Within HSE06, tetragonal AgNbTa (space group P4/nmm) is found to have an energy of formation of 0.13 eV/atom.

trigonal HfSSe (space group P3m1) (-1% biaxial strain in the (0001) plane) was studied in rVV10, where its energy relative to the unstrained cell equals 2.249 meV/atom and its mean in-plane stress, positive in tension equals -1.512 GPa.

tetragonal Ag₂AsS₄Zn (space group I4̄2m) was studied in WC, where its calculated band gap equals 0.00 eV.

Within PBEsol, cubic CuGaIrPd (space group F4̄3m) (at 2.5 GPa) is found to have a density of states within about 0.2 eV of the Fermi level of 0.351 states/eV per atom and a mean Fermi velocity of 5.654 10⁵ m/s.

Within PBEsol, rhombohedral La₂Rh (space group R3̄m) (-0.8% biaxial strain in the (0001) plane) (remark: doubtful: it relaxed to a cell whose proportions differ from the given one's by over 8%; without LO-TO splitting) is found to have a top optical phonon of 133 cm-1.

tetragonal AlBaMg (space group I4/mmm) (+2% uniaxial strain along [110], other dimensions held) was studied in r2SCAN+SOC, where its density of states within about 0.2 eV of the Fermi level equals 0.652 states/eV per atom, its energy relative to the unstrained cell equals 2.171 meV/atom and its uniaxial stress, positive in tension equals 1.046 GPa.

orthorhombic Ca₃F₂Ge (space group Cmcm) was studied in PBEsol (remark: doubtful), where its mean electronic relative permittivity equals 10.51 and its long-wavelength refractive index (mean over directions) equals 3.241.

Within r2SCAN, In2AlAs3 (space group Cm) is found to have an energy of formation of -0.10 eV/atom.